anti-Ruddlesden-Popper Sr4Sb2O [#139]
functional: r²SCAN+rVV10
volume: 30 Å³/atom

Na9CaZr24N36 [#10]
functional: r²SCAN
volume: 13 Å³/atom

MoTeO6 [#148]
functional: r²SCANh
volume: 12 Å³/atom

BeInGeN3 [#9]
functional: r²SCAN
volume: 11 Å³/atom